Calculated properties

| formula | symmetry | theory | average volume per atom [Å³ per atom] |
|---|---|---|---|
| FeHf2ZrN5 | P1 | r²SCAN | 12.2 |
| P4 Ru3 Y1 | P6̄m2 | r2SCAN+rVV10 | 15.8 |